Simulation summary

PdAuCu2Sn4 (space group P2/m) (1 + 1 superlattice) was studied in PBE, where its mean distance from Au to its 8 nearest neighbours equals 2.829 Å and its mean distance from Pd to its 8 nearest neighbours equals 2.783 Å.